Simulation summary

2H-NbS2 (space group P63/mmc) by HISS => computed band gap 0.00 eV [expt.: band gap 0 eV (2H, a metal, no gap)]
CsGdSeS (space group P2/m), 1 + 1 superlattice by r2SCAN => computed band gap 1.94 eV